Formula; Space group; Case; Method; Remark; Result; experiment
tetragonal TiBaO3; -; F_i; DD-RSH-CAM; "the perfect host is probably unstable at 0 K; a lower state may be missing; the guest may have taken a host atom's site; this method missed its lab check"; "transition level above valence band (+2/+1) 1.29 eV; transition level below conduction band (+2/+1) 3.06 eV"; -
α-quartz SiO2; -; Ir_Si, ground-state configuration in each charge state; DD-r²SCAN; not checked against measurements; "transition level above valence band (0/-1) 5.93 eV; pressure coefficient of the transition level's height above the valence band (0/-1) -143 meV/GPa; pressure coefficient of the transition level's depth below the conduction band (0/-1) 272 meV/GPa"; -
ZB GaAs; -; Cd_Ga; hybrid DFT (HSE06); "spin-orbit coupling matters here, and is left out; may be too deep; not checked against measurements"; "transition level above valence band (0/-1) 0.22 eV; transition level below conduction band (0/-1) 1.13 eV"; "GaAs (F-43m): defect level above the valence band = 35 meV, or 0.035 eV (for Cd, shallow acceptor); GaAs (zincblende, F-43m): defect level above the valence band = 0.035 eV (for Cd, acceptor)"
wurtzite GaN; -; Bi_Ga; r²SCAN with HSE06 band edges; "spin-orbit coupling matters here, and is left out; the host's gap may be too narrow"; "transition level above valence band (+2/+1) 1.23 eV; transition level below conduction band (+2/+1) 1.99 eV; transition level above valence band (+1/0) 1.96 eV; transition level below conduction band (+1/0) 1.25 eV"; -
diamond cubic Si; Fd-3m, cubic; Ir_Si, ground-state configuration in each charge state; DFT (r2SCAN); -; "transition level above valence band (+1/0) 0.45 eV; pressure coefficient of the transition level's height above the valence band (+1/0) -2 meV/GPa; pressure coefficient of the transition level's depth below the conduction band (+1/0) -15 meV/GPa"; Si (Fd-3m): defect level below the conduction band = 0.62 eV (for Ir, donor, substitutional, DLTS)
ordered PbZr0.5Ti0.5O3; R3m, rhombohedral; Si_Zr; G₀W₀@r²SCAN + r²SCAN relaxation energies; "the host's gap is unsure; the carriers probably lie mostly on the host's atoms; not converged with the cell's size; not checked against measurements"; transition level above valence band (+2/0) 0.42 eV; -
2H-WSe2; -; C_i; r²SCAN+rVV10 with HSE06 band edges; a lower state may be missing; "transition level above valence band (0/-1) 0.75 eV; transition level below conduction band (0/-1) 0.75 eV; transition level above valence band (-1/-2) 1.10 eV; transition level below conduction band (-1/-2) 0.40 eV"; -
an adatom of Mo on free-standing monolayer MoS2 (2H) under 2% biaxial compression; -; -; r²SCAN+rVV10 with spin–orbit coupling; "the same atoms are lower as another defect; such values missed their lab check"; "transition level above valence band (+1/0) 1.03 eV; transition level below conduction band (+1/0) 0.90 eV; transition level relative to the vacuum level (+1/0) -5.00 eV; transition level above valence band (0/-1) 1.91 eV; transition level below conduction band (0/-1) 0.01 eV; transition level relative to the vacuum level (0/-1) -4.12 eV"; -